Within PBE+D3, the (0001) surface of ilmenite-type ZnSnO3 [R-3] (14.0 Å film) is found to have an ionization potential of 6.75 eV.

Within HSEsol, SnPbSTe (11-20) [No. 160] (4.4 Å thick film) is found to have an ionization potential of 5.21 eV.